Computed values

formula	system	method	remark	E_removal (easiest site found, any ligands from the surface) [eV]
initially bare rutile GeO2(110), after adsorbing 3.7 HBr per nm²	removal of one surface atom as H2O(g), 1.07 nm² cell	HSE06//r2SCAN+rVV10	not checked against measurements; an upper bound; sensitive to the slab's thickness	3.02
gold (111) surface, bare before adsorption, with 1.1 × 10¹⁴ O atoms/cm² adsorbed	removal of one surface atom as Au(g), 0.87 nm² slab cell	RPBE//r2SCAN+rVV10	not checked against measurements; an upper bound	3.04
4H-SiC(11-20) with 11.2 HF nm⁻² adsorbed on the initially clean surface	removal of one surface atom as CF4(g), 1.07 nm² slab cell	r2SCAN+rVV10	not checked against measurements; a rebuilt layer, which a real surface needn't reach; an upper bound	10.49
Ge(100)-(2×1), with one H on each dimer atom, after replacing 3.1 H per nm² by F	removal of one surface atom as GeF2(g), 1.28 nm² cell	r2SCAN+rVV10	not checked against measurements; an upper bound	3.85
initially clean GaAs(110) after adsorption of 3.0 Cl atoms per nm²	removal of one surface atom as GaCl3(g), 1.35 nm² slab cell	RPBE//r2SCAN+rVV10	not checked against measurements; a rebuilt layer, which a real surface needn't reach; an upper bound	2.80
initially bare (100) surface of NbN after replacing 10.3 N per nm² with 3 F each	removal of one surface atom as Nb(g), 0.78 nm² slab cell	RPBE//r2SCAN+rVV10	not checked against measurements; a rebuilt layer, which a real surface needn't reach; an upper bound; the slab may be too thin	7.78
initially bare Si0.5Ge0.5(100), with buckled dimers (p(2×2)), after adsorbing 4.9 H per nm²	removal of one surface atom as GeH4(g), 1.23 nm² cell	HSE06//r2SCAN+rVV10	not checked against measurements; an upper bound; one random arrangement of the alloy	5.12
initially bare Ru(10-10), after adsorbing 6.5 Br per nm²	removal of one surface atom as RuBr4(g), 0.92 nm² cell	r2SCAN+rVV10	not checked against measurements; an upper bound; its electronic state is in doubt; r2SCAN+rVV10's magnetism here may be an artefact	9.98
tetragonal SrTiO3(001) with TiO2 termination, initially bare, after uptake of 7.4 HCl/nm²	removal of one surface atom as SrCl2(g), 1.21 nm² slab cell	rev-vdW-DF2//r2SCAN+rVV10	not checked against measurements; a rebuilt layer, which a real surface needn't reach; an upper bound	3.53
W(110) with 10.6 Cl atoms per nm² coadsorbed with a pre-existing (2×1) half monolayer of O in three-fold hollow sites	removal of one surface atom as WO2Cl2(g), 1.13 nm² slab cell	rev-vdW-DF2//r2SCAN+rVV10	not checked against measurements; a rebuilt layer, which a real surface needn't reach; an upper bound	1.85
AlN(0001):F (3 F per 4 top Al) + 4.0 HF nm⁻²	removal of one surface atom as AlF3(g), 1.00 nm² slab cell	HSE06//r2SCAN+rVV10	not checked against measurements; a rebuilt layer, which a real surface needn't reach; an upper bound; the polar slab has an unscreened field	3.15
TiSi2(C54)(001), rearranged from the bare surface, at 3.8 adsorbed I per nm²	removal of one surface atom as TiI(g), 1.57 nm² slab cell	rev-vdW-DF2//r2SCAN+rVV10	not checked against measurements; a rebuilt layer, which a real surface needn't reach; an upper bound; r2SCAN+rVV10's magnetism here may be an artefact	6.31